Calculated properties

Compound	Space group	Case	Functional	Remark	Substitution energy [eV]
Ta2Si	I4/mcm	Nb substituting for Ta, 1 in 16	SevenNet-0 (machine-learned potential)	-	0.0
NaCl-type calcium telluride	-	sulfur incorporated on the tellurium sublattice (S_Te), 1 of 16 replaced	PBE	-	-0.6
Janus SnSSe	P3m1	phosphorus incorporated on the sulfur sublattice (P_S), 1 of 9 replaced	MACE-MPA-0+D3(BJ) (machine-learned potential)	-	1.7
ordered Ta0.2Nb0.8N	P-6m2	titanium incorporated on the tantalum sublattice (Ti_Ta), 1 of 4 replaced	PET-MAD-S 1.6 (machine-learned potential)	-	-1.2
ordered Ge1.5Sn1.5N4	R-3m	bismuth incorporated on the tin sublattice (Bi_Sn), 1 of 6 replaced	LDA	doubtful: it includes the strain energy of another functional's geometry	3.2
chalcopyrite CuInSe2	I-42d	Ga substituting for In, 1 in 8	PET-MAD-S 1.6 (machine-learned potential)	-	0.0
NbWS3Te	P3m1	chlorine incorporated on the sulfur sublattice (Cl_S) (site 2 of 3), 1 of 12 replaced	PBE+D3(BJ)	-	-0.5
ordered LiZnAs0.75P0.25	P-43m	cadmium incorporated on the zinc sublattice (Cd_Zn), 1 of 8 replaced	PBEsol	-	0.3
magnesium oxide (MgO)	Fm-3m	antimony incorporated on the magnesium sublattice (Sb_Mg), 1 of 16 replaced	r2SCAN+rVV10	doubtful: it includes the strain energy of another functional's geometry	9.9
Cd3SSe2	Cm	phosphorus incorporated on the sulfur sublattice (P_S) (site 1 of 2), 1 of 6 replaced	BLYP	doubtful: it includes the strain energy of another functional's geometry	2.2
ScAlIn2O6	R3	yttrium incorporated on the aluminum sublattice (Y_Al), 1 of 4 replaced	SevenNet-0 (machine-learned potential)	-	-1.1
ordered Ge1.5Si1.5N4	P-6	gallium incorporated on the germanium sublattice (Ga_Ge), 1 of 6 replaced	PET-OMat-S+D3(BJ) (machine-learned potential)	-	0.7